Simulation summary

PBEsol (partly with r2SCAN force constants) + T-matrix and Boltzmann transport run on zinc-blende GaAs in F-43m, Co on Ga's site, charge -1, 3 unpaired electrons, no free-carrier scattering, 1e20 defects/cm³ (remark: the same calculation in r2SCAN missed its lab check on dopants that give free carriers; the defect's scattering is probably a little low; leaves out scattering by the defect's spin or reorientation; the change in the bonds probably reaches beyond the atoms calculated) finished: average phonon-defect scattering rate at 0.5 THz due to force-constant changes only = 0.0092 ns⁻¹, average phonon-defect scattering rate at 1 THz due to force-constant changes only = 0.19 ns⁻¹, average phonon-defect scattering rate at 1.5 THz due to force-constant changes only = 1.6 ns⁻¹, average phonon-defect scattering rate at 2 THz due to force-constant changes only = 10 ns⁻¹, average phonon-defect scattering rate at 3 THz due to force-constant changes only = 11 ns⁻¹, average phonon-defect scattering rate at 4 THz due to force-constant changes only = 2.1 ns⁻¹
ωB97X-D3(BJ) run on gaseous [(CuBr)2]⁻, doublet, rearranged, anion of: copper monobromide dimer finished: lowest Hirshfeld spin population on a single Br atom = 0.01, highest Hirshfeld atomic spin density on any Br atom = 0.09
LAK ΔSCF on r2SCAN geometries run on low-density non-crystalline InGaZnO4 (mass density 5.24 g/cm³), In atom (with a share of the trapped electrons; neighbours O at 2.09, 2.14 and 2.18 Å; nearest metal In at 2.90 Å; 3.9 Å from the defect) at an O vacancy holding one H (charge -1; as H on metal; the missing O was bonded to 2 Ga and 1 Zn; nearest metals Ga at 1.8 Å, Ga at 1.9 Å, Zn at 2.4 Å, Zn at 3.1 Å and Zn at 3.3 Å) (remark: not checked against measurements; a learned potential made the glass; metals trap two of the electrons, and in HSE06 such forms are almost never as stable as charge +1; without the cell's charged background, about 0.2 eV higher per unit of positive charge) finished: ΔBE(In 3d) relative to the In mean in the defect-free film = -0.59 eV
DFT (r2SCAN) run on Cu3Au-type PtCu3 (remark: not checked against measurements) finished: electron-phonon coupling strength λ = 0.128, transport electron-phonon coupling constant λ_tr = 0.136, ω_log = 15.1 meV
DFT (r2SCAN) run on rocksalt MgO, nitrogen–sodium complex (N_O–Na_Mg), charge +3, C1 symmetry, atom: the defect's N, with 2 O, 3 Mg and 1 Na as neighbours finished: on-site force constant along the stiffest axis (all other atoms fixed) = 31.7 eV/Å², self-force constant along the middle principal axis with the rest of the lattice frozen = 21.3 eV/Å², smallest eigenvalue of the on-site force-constant matrix with all other atoms held fixed = 16.9 eV/Å²
DFT (PBEsol) run on a 3-atom In cluster on TiN(111), with a full layer of O in the places of the next N, unreacted with the surface (remark: the same calculation in r2SCAN+rVV10 missed its lab check; an idealized termination) finished: energy of the heaped or upright form less the flat-lying form = 1.06 eV
PBE0-D3(BJ)/SMD//B3LYP-D4 run on aqueous cleavage of the Si-Si bond of SiH-Si under the dimer of a nine-atom cage cut from Si(100) and capped with H (a cluster model of silicon) by water, alternative associative route rather than the lowest found, in neat water with 3 additional explicit waters (remark: this method missed its lab check; the vibrations don't confirm a saddle) finished: activation free energy at 25 °C (largest rise from the reactants or any earlier minimum) = 123.2 kJ/mol
r2SCAN+rVV10 run on wurtzite GaN (0001) slab model (space group P63mc, 5 cation layers, no substrate), clean surface (remark: not checked against measurements; it may have no barrier to the lower form; only metastable) finished: polar displacement in the middle of the film as a fraction of the bulk value, along the bulk displacement direction = 85 %, magnitude of the cation off-centring relative to the anions, parallel to the surface, at the centre of the film = 0.000 angstrom, polar displacement of cations relative to anions at the film center, toward the positive surface = 0.541 angstrom
harmonic transition-state theory on r2SCAN+rVV10//rev-vdW-DF2 run on reaction Cu(CF3C(O)CC(CF3)O)(hfac)* → Cu(hfac)* + CF3C(O)CC(CF3)O* on Cu(111), hfac: hexafluoroacetylacetonate (remark: the same calculation in rev-vdW-DF2 missed its lab check on barriers; the saddle has no imaginary mode on a rigid slab) finished: 200 °C forward rate constant, log10(k/s⁻¹) = 10.2, 300 °C forward rate constant, log10(k/s⁻¹) = 10.5, 400 °C forward rate constant, log10(k/s⁻¹) = 10.8, log10 k_b (s⁻¹ per site, unit coverages) at 300 °C = 11.8
RPBE//r2SCAN+rVV10 run on a-HfO2 with an areal fluorine density of 6.7×10¹⁴ cm⁻², reaction Hf* + 4 F* + HCOOH(g) → Hf vacancy + HfF3(HCOO)(g) + HF(g) at a top Hf atom (originally bonded to 5 F and 1 O), surface unit cell of 1.19 nm² (remark: r2SCAN+rVV10 missed its lab check on which materials etch; one patch of a glass that a learned potential made; the surface is metastable, as it has a lower form) finished: overall reaction energy per atom removed = 1.92 eV
detailed balance with unit sticking on RPBE//rev-vdW-DF2 run on SiBr3CH3 on a tetragonal MoSi2(110) surface terminated by both Mo and Si atoms (remark: the same calculation in rev-vdW-DF2 missed its lab check on binding energies) finished: log10 of the rate constant for desorption in s⁻¹ at 200 °C = 10.1, log10 of the rate constant for desorption in s⁻¹ at 300 °C = 11.3, log10 of the rate constant for desorption in s⁻¹ at 400 °C = 12.1
transition-state theory on HSE06-D3(BJ)//r2SCAN+rVV10 run on monoclinic ZrO2(-111), hydroxylated (4.5 bridging OH per nm²), reaction O-H* + Hf(NMe2)4 → O-Hf(NMe2)3* + HNMe2 (Hf(NMe2)4 = tetrakis(dimethylamido)hafnium) at a full inhibitor layer of (dimethylamino)trimethylsilane (bound by SiMe3(NMe2) + H* → SiC3H9* + C2H7N; 3.0 per nm²), less one molecule per cell,, surface cell area 1.33 nm², p = 10 Pa (remark: not checked against measurements; with estimated vibrations) finished: log10 of the site-normalised net rate (s⁻¹) at 150 °C, parallel reactions not considered = 0.5, log10 of the site-normalised net rate (s⁻¹) at 250 °C, parallel reactions not considered = -0.8, log10 of the site-normalised net rate (s⁻¹) at 350 °C, parallel reactions not considered = -1.6